Computed values

formula; theory; remark; result
hexagonal Ti₂InN(0001)/α-Ti₃AlC₂(0001) interface; r²SCAN+rVV10; -; "W_sep 4.80 J/m^2; d_min (film–substrate) 2.83 angstrom; ΔΦ (film relative to the substrate) 0.485 eV"
Cmcm CaAg(010) on R-3c AlF3(0001); r²SCAN+rVV10 with HSE06 band edges; this method failed a lab check: a barrier's change between two metals on one substrate; "Schottky barrier height for electrons 2.61 eV; Schottky barrier height for holes 8.14 eV"